First-principles data

Crystal  Symmetry  Case  Theory  Remark  Result
ferroelectric orthorhombic HfO2  -  La substituting for Hf, charge-state-specific ground-state geometry  DFT-r2SCAN  not checked against measurements  lowest principal value of the force dipole tensor at defect charge q = -1, Fermi level at the top of the valence band (positive when it dilates the crystal) 16.3 eV; second-largest principal value of the elastic dipole tensor P_ij at q = -1 with the Fermi level at the valence band edge (positive sign for expansion) 19.3 eV; highest principal component of the elastic dipole tensor, P_max (charge state -1, Fermi level at the valence band maximum, positive for expansion of the host) 25.6 eV
4H-CSi  -  defect pair of B substituting for Si and a F interstitial, charge-state-specific ground-state geometry  DFT-r2SCAN  not checked against measurements  minimum principal component of the elastic dipole tensor for q = 0 (positive = expansive) -6.3 eV; intermediate principal elastic dipole component, charge 0 (sign convention: positive = expansive) -4.2 eV; maximum eigenvalue of the elastic dipole tensor P_ij for q = 0 (positive = expansive) 27.6 eV
wurtzite GaN  P63mc  interstitial F next to interstitial F, in its lowest form at each charge  DD-r²SCAN  not checked against measurements  lowest principal value of the force dipole tensor at defect charge q = -1, Fermi level at the top of the valence band (positive when it dilates the crystal) 13.4 eV; second-largest principal value of the elastic dipole tensor P_ij at q = -1 with the Fermi level at the valence band edge (positive sign for expansion) 15.0 eV; highest principal component of the elastic dipole tensor, P_max (charge state -1, Fermi level at the valence band maximum, positive for expansion of the host) 33.0 eV
diamond cubic Si  -  defect pair of substitutional B and substitutional In, charge-state-specific ground-state geometry  DD-r²SCAN  -  lowest principal value of the force dipole tensor at defect charge q = -1, Fermi level at the top of the valence band (positive when it dilates the crystal) -5.9 eV; second-largest principal value of the elastic dipole tensor P_ij at q = -1 with the Fermi level at the valence band edge (positive sign for expansion) -1.4 eV; highest principal component of the elastic dipole tensor, P_max (charge state -1, Fermi level at the valence band maximum, positive for expansion of the host) -1.4 eV
low quartz (O2Si)  -  defect pair of B substituting for Si and an O monovacancy, charge-state-specific ground-state geometry  DFT-r2SCAN  the supercell may bias an open shell's anisotropy; not checked against measurements  minimum principal component of the elastic dipole tensor for q = 0 (positive = expansive) -3.2 eV; intermediate principal elastic dipole component, charge 0 (sign convention: positive = expansive) -2.8 eV; maximum eigenvalue of the elastic dipole tensor P_ij for q = 0 (positive = expansive) 0.3 eV